We ran HSE06 hybrid DFT on Bi2Sr6SbN in P2_1/c and found that its calculated least direct gap is 0.91 eV, its calculated band gap with spin-orbit coupling is 0.68 eV and its calculated least direct gap with spin-orbit coupling is 0.68 eV. When Sn2GeS4 in P2_1/c is calculated with HSE06 hybrid DFT, the calculated least direct gap is 2.33 eV, the calculated band gap with spin-orbit coupling is 2.17 eV and the calculated least direct gap with spin-orbit coupling is 2.32 eV.